First-principles data

Crystal & System & Method & Remark & Result \\
\hline
bare (010) face of beta-Ga2O3 & surface Ga atom (bonded to 5 O; 1.7 Å below the adsorbate-free surface's top heavy atom) beside reacted SiF4 (split into F3Si (on Ga and O) and F (on Ga)), at a coverage of 0.73/nm² & r2SCAN ΔSCF on r2SCAN+rVV10 geometries & its lab check passed, but had no case like this; the surface is metastable, as it has a lower form; other products may be lower & core-level Ga 2p3/2 binding-energy shift (relative to the substrate's own line) 0.76 eV; initial-state part of the Ga 2p3/2 shift (relative to the substrate's own line) 0.74 eV; final-state (screening) part of the Ga 2p3/2 shift (relative to the substrate's own line) 0.02 eV \\
bare GaN(10-10) surface & surface Ga atom (bonded to 3 N, and to N of the adsorbate; 0.1 Å below the adsorbate-free surface's top heavy atom; one of 2 alike) beside intact adsorbed N2H4, at a coverage of 1.01/nm² & PBEsol ΔSCF on r2SCAN+rVV10 geometries & its lab check passed, but had no case like this & core-level Ga 2p3/2 binding-energy shift (relative to the substrate's own line) 0.38 eV \\